vanadium silicide VSi2 in P6222, No. 180, N hopping between interstitial positions, fastest diffusion direction, in the (001) plane, p(NH3) = p(H2) = 1 bar, assuming a dilute solution and no compound formation by PBEsol + harmonic transition-state theory on rescaled r²SCAN geometries and vibrations (remark: not checked against measurements) -> log10 P (permeability in atoms/m/s, T = 100 °C) -18.1, log10 P (permeability in atoms/m/s, T = 400 °C) 0.2, log10 P (permeability in atoms/m/s, T = 800 °C) 9.0
TiAl3 intermetallic in I4/mmm, No. 139, P hopping between interstitial positions, phosphorus substitutes for and ejects a lattice aluminum atom during migration, along [001], where diffusion is fastest, exposed to P2 gas at 1 bar, hypothetical dilute solid solution with no compound formed by PBEsol + harmonic transition-state theory on rescaled r²SCAN geometries and vibrations (remark: not checked against measurements) -> log10 P (permeability in atoms/m/s, T = 100 °C) -2.6, log10 P (permeability in atoms/m/s, T = 400 °C) 6.7, log10 P (permeability in atoms/m/s, T = 800 °C) 11.1
Ni2Si in Pnma, P migration by the interstitial mechanism, at rest P takes a site of Si and pushes that atom out, in the fastest direction, along [010], under 1 bar each of PH3 and H2, as if the solution stayed dilute and no compound formed by RPBE + harmonic transition-state theory on rescaled r²SCAN geometries and vibrations (remark: not checked against measurements; the lowest interstitial has a host atom off its site, which may take a high barrier to reach; in the undisturbed crystal it would dissolve less, bind to vacancies more strongly and perhaps move faster; the small cell strains the saddle, raising its energy; reaching this path from the most stable site may cost more) -> log10 P (permeability in atoms/m/s, T = 100 °C) -28.3, log10 P (permeability in atoms/m/s, T = 400 °C) -5.4, log10 P (permeability in atoms/m/s, T = 800 °C) 5.4
Ti2CN in I41/amd, O migration by the interstitial mechanism, at rest O takes a site of N and pushes that atom out, in the fastest direction, along [001], under 1 bar of O2, as if the solution stayed dilute and no compound formed by r²SCAN+rVV10 + harmonic transition-state theory on rescaled r²SCAN geometries and vibrations (remark: not checked against measurements; the lowest interstitial has a host atom off its site, which may take a high barrier to reach; in the undisturbed crystal it would dissolve less, bind to vacancies much more strongly and perhaps move faster; reaching this path from the most stable site may cost more) -> log10 P (permeability in atoms/m/s, T = 100 °C) -15.8, log10 P (permeability in atoms/m/s, T = 400 °C) -1.0, log10 P (permeability in atoms/m/s, T = 800 °C) 5.9